| Formula | Case | Method | Remark | ΔZPVE (solid → vapor) [kJ/mol] |
|---|---|---|---|---|
| solid Os(C9H12)(acac)2 (C9H12 has SMILES C1=CC2CC=CC(C1)C2) | molecular crystal, SG P-1, 2 f.u./primitive cell, hypothetical packing modeled on the Ru analog | rev-vdW-DF2 | this method missed its lab check on differences between like compounds | -3.9 |
| solid Al2Ni(acac)4(OiPr)4 | molecular crystal, space group Ccce, 2 formula units per primitive cell | rev-vdW-DF2 | this method missed its lab check on differences between like compounds | -4.4 |
| solid Cr(C2HF2N)(CO)5 (C2HF2N has SMILES [C-]#[N+]C(F)F) | molecular crystal, space group P-1, 2 formula units per primitive cell | rev-vdW-DF2 | this method missed its lab check on differences between like compounds | -4.7 |
| solid Ir(cod)(C5H5) | molecular crystal, SG P21/c, 4 f.u./primitive cell, hypothetical packing modeled on the Co analog | rev-vdW-DF2 | this method missed its lab check on differences between like compounds | -2.5 |
| the sublimation 1/2 Hf2(thd)2(OiPr)6(s) → HfC20H40O5(g) | molecular crystal, space group P-1, 1 formula unit per primitive cell, an ordered model of a disordered crystal | rev-vdW-DF2 | this method missed its lab check on differences between like compounds | -4.8 |